DFT results

A (100)-oriented surface of MnP-type rhodium monogermanide (d_slab = 8.5 Å) was studied in AM05, where its WF equals 4.50 eV.
A (001)-oriented surface of PdTh (Pnma) (d_slab = 8.7 Å) was studied in r2SCAN+SOC, where its WF equals 3.06 eV.
The (100) surface of PtPdSi (I-4m2) (4.1 Å film) was studied in PBE, where its WF equals 5.12 eV.
A (100)-oriented film of NbO4W (~10 Å slab cut parallel to {110} of the tetragonal parent structure, with S occupying the outermost O sites) was studied in PBEsol, where its WF equals 4.87 eV.
Within PBEsol, a (110)-oriented surface of RuTi (Pm-3m) (d_slab = 10.7 Å) is found to have a WF of 4.58 eV.
A (001) film of YbSi (about 8 Å thick, with Sb for the outermost Si) was studied in PBE, where its WF equals 3.06 eV.
A (110)-oriented surface of Al3CuNiPt (P4mm) (d_slab = 6.3 Å) was studied in r²SCAN, where its WF equals 4.75 eV.
As measured, SiC (phase not stated) has a work function of 4.4 eV. Within r²SCAN, a (100)-oriented surface of carborundum (SiC) (Pmma) (d_slab = 4.5 Å) is found to have a WF of 5.08 eV.
A nanosheet of P2Te4Ti3Zr was studied in PBE, where its WF equals 4.93 eV.
Te incorporated on the Cl sublattice (Te_{Cl}) in a sheet of AsClFe2 (11.1% Te doping) was studied in WC (remark: doubtful), where its WF equals 5.26 eV.
Within PBE, the (101) surface of L10 FePt (P4/mmm) (17.5 Å film) is found to have a WF of 4.94 eV.
Within PBEsol, a (001) film of ZrC (about 12 Å thick, with Ta for the outermost Zr) is found to have a WF of 3.91 eV.
Within PBE, a (110)-oriented surface of B2 CuZn (d_slab = 8.2 Å) is found to have a WF of 4.45 eV.
Within r²SCAN, a (001)-oriented film of B4Co2Mo (t ≈ 12 Å, outermost Co atoms replaced with Ru) is found to have a WF of 5.07 eV.
A (100)-oriented surface of GeHfSi3Ti (C2) (d_slab = 8.6 Å) was studied in PBEsol, where its WF equals 4.15 eV.
A (11-20)-oriented surface of CoCuSi4 (R-3m) (d_slab = 7.7 Å) was studied in BLYP, where its WF equals 4.11 eV.
A (001)-oriented surface of Ni3Sn2Zn2 (C2/m) (d_slab = 9.4 Å) was studied in PBEsol, where its WF equals 4.37 eV.
Within r²SCAN, O substituting for N in a sheet of BN (1 in 16) (remark: doubtful) is found to have a WF of 1.04 eV.
Within PBE, the (110) surface of MoCoSi (F-43m) (9.8 Å film) is found to have a WF of 4.65 eV.
As measured, NiO (NaCl type, Fm-3m) has a work function of 5.55 eV. The (001) surface of NiO (Fm-3m) (8.4 Å film) was studied in vdW-DF-cx (remark: not the ground state), where its WF equals 4.49 eV.
A (110)-oriented surface of CoCu2 (I4/mmm) (d_slab = 3.5 Å) was studied in revPBE, where its WF equals 4.42 eV.
A (11-20)-oriented surface of SeSnTi (P3m1) (d_slab = 8.4 Å) was studied in PBEsol, where its WF equals 4.46 eV.
Within r²SCAN, the (100) surface of LuNi2B2C (I4/mmm) (3.4 Å film) is found to have a WF of 4.57 eV.
When In (I4/mmm) is measured, the work function is 4.09 eV (polycrystal, photoelectric effect). A (111)-oriented surface of fcc indium metal (d_slab = 10.7 Å) was studied in r2SCAN+D4, where its WF equals 3.81 eV.